DFT results

At the r2SCAN+rVV10 level, wurtzite Al0.75Sc0.25N with Y on 8.33% of the cation sites ((0001) film at -2% biaxial strain, one quasi-random Al32Sc12Y4N48 cell) (remark: not checked against measurements) shows a longitudinal sound velocity v_33^D of 8.99 km s⁻¹. At the LDA level, ZnO (wurtzite), Sr content 25% of cation sites (0 GPa, Zn₃₆Sr₁₂O₄₈ quasirandom supercell, single configuration) (remark: not checked against measurements) shows a longitudinal sound velocity v_33^D of 5.52 km s⁻¹. According to r2SCAN, charge-compensated wurtzite Ga₀.₇₅Sc₀.₂₅N with 2.08% of the cation sites and 2.08% of the N sites vacant (0 GPa, Ga₃₅Sc₁₂N₄₇ quasirandom supercell, single configuration) (remark: not checked against measurements) has a longitudinal sound velocity v_33^D of 7.21 km s⁻¹. According to HSE06, wurtzite GaN with Gd on 33.3% of the cation sites (stress-free, one quasi-random Ga32Gd16N48 cell) (remark: not checked against measurements) has a longitudinal sound velocity v_33^D of 5.91 km s⁻¹. According to r2SCAN+rVV10, wurtzite AlN with Mg on 12.5% of the cation sites and compensating vacancies on 4.17% of the N sites (0 GPa, Al₄₂Mg₆N₄₆ quasirandom supercell, single configuration) has a longitudinal sound velocity v_33^D of 10.34 km s⁻¹. According to LDA, zinc- and hafnium-codoped wurtzite GaN, with 12.5% and 12.5% of cation sites occupied, respectively (0 GPa, Ga₃₆Zn₆Hf₆N₄₈ quasirandom supercell, single configuration) (remark: not checked against measurements) has a longitudinal sound velocity v_33^D of 6.72 km s⁻¹. According to PBEsol, Ga₀.₇₅Sc₀.₂₅N (wurtzite), La content 16.7% of cation sites (0 GPa, Ga₂₈Sc₁₂La₈N₄₈ quasirandom supercell, single configuration) (remark: not checked against measurements) has a longitudinal sound velocity v_33^D of 6.22 km s⁻¹. According to PBEsol, wurtzite AlN with Ca on 12.5% of the cation sites and Ti on 12.5% of the cation sites (stress-free, one quasi-random Al36Ca6Ti6N48 cell) has a longitudinal sound velocity v_33^D of 9.07 km s⁻¹. According to r2SCAN+rVV10, zinc- and titanium-codoped wurtzite AlN, with 4.17% and 4.17% of cation sites occupied, respectively (0 GPa, Al₄₄Zn₂Ti₂N₄₈ quasirandom supercell, single configuration) has a longitudinal sound velocity v_33^D of 10.63 km s⁻¹. According to r2SCAN, beryllium- and tin-codoped wurtzite AlN, with 8.33% and 8.33% of cation sites occupied, respectively (0 GPa, Al₄₀Be₄Sn₄N₄₈ quasirandom supercell, single configuration) has a longitudinal sound velocity v_33^D of 10.10 km s⁻¹. At the PBEsol level, AlN (wurtzite), Sc content 16.7% of cation sites ((0001) film, ε_xx = ε_yy = -2%, single SQS cell (Al₄₀Sc₈N₄₈)) (remark: not checked against measurements) shows a longitudinal sound velocity v_33^D of 10.01 km s⁻¹. At the HSE06 level, calcium- and titanium-codoped wurtzite Al₀.₇₅Sc₀.₂₅N, with 8.33% and 8.33% of cation sites occupied, respectively (0 GPa, Al₂₈Sc₁₂Ti₄Ca₄N₄₈ quasirandom supercell, single configuration) shows a longitudinal sound velocity v_33^D of 8.55 km s⁻¹. At the PBEsol level, wurtzite GaN with La on 33.3% of the cation sites ((0001) film at +1% biaxial strain, one quasi-random Ga32La16N48 cell) (remark: not checked against measurements) shows a longitudinal sound velocity v_33^D of 5.63 km s⁻¹. According to r2SCAN+rVV10, AlN (wurtzite), La content 8.33% of cation sites ((0001) film, ε_xx = ε_yy = -3%, single SQS cell (Al₄₄La₄N₄₈)) (remark: not checked against measurements) has a longitudinal sound velocity v_33^D of 10.22 km s⁻¹. According to PBEsol, wurtzite Al0.67Sc0.33N with C on 4.17% of the anion sites and O on 4.17% of the anion sites (stress-free, one quasi-random Al32Sc16C2N44O2 cell) has a longitudinal sound velocity v_33^D of 8.50 km s⁻¹. According to PBEsol, calcium- and titanium-codoped wurtzite AlN, with 8.33% and 8.33% of cation sites occupied, respectively ((0001) film, ε_xx = ε_yy = -1%, single SQS cell (Al₄₀Ca₄Ti₄N₄₈)) (remark: not checked against measurements) has a longitudinal sound velocity v_33^D of 9.78 km s⁻¹.